Within HSE, a pair made of beryllium incorporated on the aluminum sublattice and magnesium incorporated on the aluminum sublattice in aluminium nitride (charge -1, spin 1/2, about Cs symmetry, nucleus: N with 1 Be at 1.85 Å and 3 Al at 1.87 to 1.88 Å, 2.77 Å from the atom with the most spin) is found to have an isotropic ¹⁴N hfcc of 13.1 MHz, a ¹⁴N anisotropic hyperfine constant b (A∥ = a + 2b) of 6.54 MHz, a ¹⁴N nuclear quadrupole coupling constant of 1.05 MHz, an EFG asymmetry parameter η of 0.06, a ∫(ρ↑ − ρ↓) dV over the atom's Voronoi cell of 0.124 electrons and a spin-up minus spin-down s occupation in the atom's PAW sphere of 0.006 electrons.